compound	case	theory	remark	hole mass (harmonic mean over directions) [m_e]
B1 RbF	+2% uniaxial strain along [001], other dimensions held	GGA-PBEsol	doubtful	2.774